| Compound | Space group | Case | Theory | Remark | Result |
|---|---|---|---|---|---|
| HgO2 | Pa-3 | - | PBE+D3(BJ) | without LO-TO splitting | highest-frequency Γ mode without LO–TO splitting 751 1/cm |
| Sc2InAlO6 | R3 | - | MACE-MPA-0+D3(BJ) (machine-learned potential) | - | Hill-averaged shear modulus GH 84.75 GPa; polycrystalline Young's modulus (Hill) 220.2 GPa; c11 316.9 GPa; c12 151.3 GPa; c13 112.3 GPa; c33 273.2 GPa |
| Sr5MoV4O15 | C2/m | - | r²SCAN | - | largest local magnetic moment (spin contribution) 1.550 μ_B |
| SiGe | Pmma | - | rSCAN | - | lowest q = 0 optical phonon frequency ν_opt (minus sign if imaginary) 108.7 1/cm |
| Al3N2P | Imm2 | - | LDA | - | density ρ 3.015 g/cm3; mean nearest-neighbour distance 1.963 angstrom; a-axis lattice constant 3.294 angstrom; lattice parameter b 10.04 angstrom; c-axis lattice parameter 4.660 angstrom; first-shell ⟨d⟩ at the Al site 1.921 angstrom |
| Th2BiN2 | I4/mmm | - | optB86b-vdW | - | ΔHf -1.64 eV per atom |
| In2GaPAs2 | P3m1 | +3% [0001] uniaxial strain, lateral dimensions fixed | PBEsol | - | mean nearest-neighbour distance 2.539 angstrom; distance from indium to the closest atom in its first coordination shell 2.566 angstrom; maximum distance from In to its first-shell neighbors 2.694 angstrom |
| Ni6Si2Ge | P-6 | - | PBEsol | - | volume 11.0 Å^3/atom |